First-principles data

Within GGA-PBEsol, an isolated Mo adatom on Cu(110) under 1.5% biaxial tensile strain (remark: the same calculation in r2SCAN+rVV10 missed its lab check on metal adatoms; the adatom is metastable, as it's lower once it enters or rearranges the surface) is found to have an adsorption energy relative to the free atom (negative = bound) of -3.708 eV.